compound  system  method  remark  weakening of adsorption relative to the clean surface (positive if weaker) [eV]
RuO$_4$ adsorbed on Ru(10-15) with an O precoverage of 8.9 nm⁻²  A = 1.35 nm²  RPBE//rev-vdW-DF2  the same calculation in rev-vdW-DF2 missed its lab check on clean surfaces; the layer rearranges into a higher form than its reference, and a lower one may exist; it may split as it lands; the search may have missed a lower arrangement of the layer  3.13
adsorbed MoO$_2$Br$_2$ on Mo(110) with preadsorbed NH at 10.7 per nm²  A = 1.12 nm²  optB88-vdW//rev-vdW-DF2  the same calculation in rev-vdW-DF2 missed its lab check on clean surfaces; the layer rearranges into a higher form than its reference, and a lower one may exist; it may split as it lands  2.49